Calculations on CrSiO2F2 (space group Cmcm) with HSE06 yield a computed least direct gap of 4.56 eV.

With r²SCAN, we obtain for Zr2As (space group I4/mmm) a density of 7.22 g/cm³, an energy above competing phases of 43 meV/atom, a cohesive energy of 5.76 eV/atom and a states at Fermi level of 0.61 per eV per atom.

With r²SCAN, we obtain for RbFe(CN)3 (space group R3m) an energy of formation of -0.2 eV/atom.

Calculations on Cs2HgI4 (space group Fd-3m) with r²SCAN+rVV10 yield an energy of formation of -1.1 eV/atom.

Calculations on Nb5Ir13Pd2 (space group P4/mmm) with r²SCAN yield a volume of 15 Å³/atom.

With GGA-PBEsol, we obtain for Pr2PdSb4 (space group P-4m2) a volume of 27 Å³/atom.

Calculations on Cs2SnO2F2 (space group I4/mmm) with r²SCAN yield a computed band gap of 1.4 eV.

With r²SCAN, we obtain for MgFe4Al8 (space group I4/mmm) a net moment of 0.0 μB/atom.

Calculations on LaNi3B2 (space group P6/mmm) with r²SCAN yield an energy of formation of -0.3 eV/atom.

With r²SCAN, we obtain for CsMnFeSb2 (space group P42/mmc) a net moment of 0.0 μB/atom.

With r²SCAN, we obtain for CaMn2Si2 (space group I4/mmm) a largest atomic moment of 3.47 μB, a magnetisation of 0.00 T, a size of the spin polarisation at Fermi level of 0.0 % and a lead of parallel spins over the best other order of -191 meV per magnetic atom.

Calculations on NaBaAlP2 (space group Cmme) with HSEsol yield a volume of 24 Å³/atom.